Computed values

Within PBE+D3, the tetragonal Ga₂InAsSb₂(100) surface (I4̄m2, tetragonal) (film thickness 11.0 Å) (remark: doubtful: it includes the strain energy of another functional's geometry) is found to have a surface energy of 0.40 J/m2.
Within PET-OMAD-S (machine-learned potential), the trigonal ordered HgS₀.₅Se₀.₅(112̄0) surface (P3m1, trigonal) (film thickness 8.5 Å) is found to have a surface energy of 0.15 J/m2.
Within PET-OMat-S (machine-learned potential), a (110)-oriented surface of cubic MnS (manganese monosulfide) (Fm3̄m, cubic) (film thickness 8.5 Å) is found to have a surface energy of 0.76 J/m2.
Within DFT-PBE, the face-centered cubic cobalt metal(110) surface (film thickness 5.0 Å) is found to have a surface energy of 2.43 J/m2. Experiment gives Co (Fm-3m) a mean surface energy of 2.282 J/m² (high temperature, near melting point).
A (100)-oriented surface of white tin (elemental tin) (film thickness 14.8 Å) was studied in DFT-PBE, where its surface energy equals 0.43 J/m2. In experiments on Sn (I41/amd), the mean surface energy is 0.685 J/m² (at the melting point).
Within DFT-PBEsol, the orthorhombic Ti₂N₂O(010) surface (Cmc2₁, orthorhombic) (film thickness 9.0 Å) is found to have a surface energy of 1.42 J/m2.
Within DFT-PBEsol, the (001) surface of ZrSnO4 (I41/amd) (6.9 Å film) is found to have a surface energy of 2.03 J/m2.
Within BLYP+D3(BJ), the tetragonal ordered ZnSe₀.₈Te₀.₂(100) surface (I4̄m2, tetragonal) (film thickness 8.1 Å) is found to have a surface energy of 0.70 J/m2.
the B1 silver(I) bromide(001) surface (film thickness 5.8 Å) was studied in DFT-r2SCAN (remark: doubtful: it includes the strain energy of another functional's geometry), where its surface energy equals 0.19 J/m2.
Within SevenNet-l3i5 (machine-learned potential), the hexagonal iron monotelluride(112̄0) surface (film thickness 8.0 Å) is found to have a surface energy of 0.62 J/m2.
Within DFT-PBE, the rhombohedral RhCo(112̄0) surface (R3̄m, rhombohedral) (film thickness 7.9 Å) is found to have a surface energy of 2.17 J/m2.
the cubic VFe(110) surface (Pm3̄m, cubic) (film thickness 4.0 Å) was studied in PET-OMat-S (machine-learned potential), where its surface energy equals 2.45 J/m2.
the Ti₂AlC MAX phase(112̄0) surface (P6₃/mmc, hexagonal) (film thickness 6.1 Å) was studied in DFT-PBEsol, where its surface energy equals 2.64 J/m2.
the rhombohedral NaNCO(112̄0) surface (R3m, rhombohedral) (film thickness 6.9 Å) was studied in DFT-r2SCAN, where its surface energy equals 0.26 J/m2.
Within MACE-MPA-0 (machine-learned potential), the trigonal MgCd₂Zn₃O₆(101̄0) surface (P31m, trigonal) (film thickness 5.1 Å) is found to have a surface energy of 0.78 J/m2.
the trigonal ordered ZnS₀.₅Se₀.₅(112̄0) surface (P3m1, trigonal) (film thickness 7.9 Å) was studied in PBE+D3(BJ) (remark: doubtful: it includes the strain energy of another functional's geometry), where its surface energy equals 0.52 J/m2.